At the LDA on r2SCAN geometries level, shear displacement of 1/3[2-1-10] across the (01-10) slip plane in Si2Ta [P6222, #180] (d = 0.66 Å between the atomic planes on either side of the cut) (remark: not checked against measurements) shows a γ_us (normal relaxation only) of 3060 mJ/m².